Calculated properties

| Formula | Space group | System | Functional | Remark | Result |
|---|---|---|---|---|---|
| monoclinic Ag2Au5 | No. 15 | (001) surface plane, thickness t = 11.2 Å | DFT-PBEsol | - | mean density of states in a window of roughly ±0.2 eV centred on E_F 0.286 states/eV per atom |
| tetragonal Co5Hf4Y | No. 123 | (110) surface plane, thickness t = 8.9 Å | DFT (r2SCAN) | - | mean density of states in a window of roughly ±0.2 eV centred on E_F 0.648 states/eV per atom; degree of spin polarisation around E_F -4.66 %; largest atomic spin magnetic moment 1.343 Bohr magnetons |
| rhombohedral Ga4Co3 | No. 166 | - | r2SCAN+rVV10 | - | mean density of states in a window of roughly ±0.2 eV centred on E_F 0.683 states/eV per atom |
| tetragonal Pt4BaSi4 | No. 87 | - | optPBE-vdW | - | mean density of states in a window of roughly ±0.2 eV centred on E_F 0.276 states/eV per atom |
| hexagonal AlSr6Sb2 | No. 189 | - | DFT (r2SCAN) | - | mean density of states in a window of roughly ±0.2 eV centred on E_F 0.786 states/eV per atom |
| Pt2CoZr | - | film, in (100) orientation,, ~8 Å slab cut parallel to {110} of the tetragonal parent structure, with Ir occupying the outermost Co sites | BEEF-vdW | - | mean density of states in a window of roughly ±0.2 eV centred on E_F 0.803 states/eV per atom; degree of spin polarisation around E_F -21.51 %; largest atomic spin magnetic moment 1.322 Bohr magnetons |
| hexagonal Rh2Mg | No. 194 | (10-10) surface plane, thickness t = 13.2 Å | HSE12 | - | mean density of states in a window of roughly ±0.2 eV centred on E_F 0.402 states/eV per atom |
| tetragonal SnPd2La2 | No. 127 | (100) surface plane, thickness t = 15.6 Å | DFT (r2SCAN) | - | mean density of states in a window of roughly ±0.2 eV centred on E_F 0.553 states/eV per atom |
| NiPt5 | - | film, in (010) orientation,, thickness ≈ 12 Å, Pd substituted for the outermost Pt | vdW-DF2 | - | mean density of states in a window of roughly ±0.2 eV centred on E_F 1.689 states/eV per atom; degree of spin polarisation around E_F -28.93 %; largest atomic spin magnetic moment 0.698 Bohr magnetons |
| tetragonal Cu4Pt | No. 139 | (101) surface plane, thickness t = 10.8 Å | HSE12s | - | mean density of states in a window of roughly ±0.2 eV centred on E_F 0.248 states/eV per atom |
| cubic BiRu2Sc | No. 225 | (110) surface plane, thickness t = 6.8 Å | hybrid DFT (HSE06) | - | mean density of states in a window of roughly ±0.2 eV centred on E_F 0.540 states/eV per atom |
| monoclinic Cu2AgCa2 | No. 15 | - | HISS | - | mean density of states in a window of roughly ±0.2 eV centred on E_F 0.336 states/eV per atom |
| Au4SrBa | - | film, in (100) orientation,, t_film ≈ 7 Å, surface ∥ parent {11-20}_hex, Cu replacing the outermost Au | DFT-PBEsol | - | mean density of states in a window of roughly ±0.2 eV centred on E_F 0.393 states/eV per atom |
| tetragonal AlZnCa6 | No. 139 | (100) surface plane, thickness t = 5.3 Å | hybrid DFT (HSE06) | doubtful | mean density of states in a window of roughly ±0.2 eV centred on E_F 0.691 states/eV per atom |
| tetragonal Ag5Zr3 | No. 123 | (110) surface plane, thickness t = 11.8 Å | hybrid DFT (HSE06) | - | mean density of states in a window of roughly ±0.2 eV centred on E_F 0.492 states/eV per atom |
| orthorhombic Zn3Zr2 | No. 43 | - | DFT-PBEsol | - | mean density of states in a window of roughly ±0.2 eV centred on E_F 0.956 states/eV per atom |
| monoclinic InGeTe3 | No. 11 | - | DFT-PBEsol | - | mean density of states in a window of roughly ±0.2 eV centred on E_F 0.358 states/eV per atom |
| rhombohedral CoIr | No. 166 | - | hybrid DFT (HSE06) | - | mean density of states in a window of roughly ±0.2 eV centred on E_F 0.696 states/eV per atom; degree of spin polarisation around E_F -22.44 %; largest atomic spin magnetic moment 2.171 Bohr magnetons |
| tetragonal GaNiFeNb | No. 119 | - | hybrid DFT (HSE06) | - | mean density of states in a window of roughly ±0.2 eV centred on E_F 0.114 states/eV per atom |
| Cu6Al | R-3m | (0001) surface, 14.3 Å film | BEEF-vdW | - | mean density of states in a window of roughly ±0.2 eV centred on E_F 0.333 states/eV per atom |
| monoclinic SrBa3 | No. 12 | (100) surface plane, thickness t = 12.2 Å | DFT (r2SCAN) | - | mean density of states in a window of roughly ±0.2 eV centred on E_F 1.528 states/eV per atom |
| tetragonal Ni4S | No. 114 | (001) surface plane, thickness t = 10.0 Å | DFT (r2SCAN) | - | mean density of states in a window of roughly ±0.2 eV centred on E_F 1.134 states/eV per atom |
| hexagonal Sc2N | No. 186 | - | DFT-PBEsol | - | mean density of states in a window of roughly ±0.2 eV centred on E_F 0.815 states/eV per atom; Hill shear modulus 55.24 GPa; Hill Young's modulus E_H 141.0 GPa; elastic constant C11 238.7 GPa; elastic constant C12 69.91 GPa; elastic constant C13 36.09 GPa |
| AlPdGd | - | film, in (10-10) orientation,, thickness ≈ 12 Å, Sc substituted for the outermost Gd | hybrid DFT (HSE06) | - | mean density of states in a window of roughly ±0.2 eV centred on E_F 0.507 states/eV per atom; degree of spin polarisation around E_F 14.40 %; largest atomic spin magnetic moment 7.144 Bohr magnetons |